Calculated properties

* Be3CdZn3Se7 [R3m], on the lattice of Be3CdZn3S7: r2SCAN calculated lowest direct bandgap 2.137 eV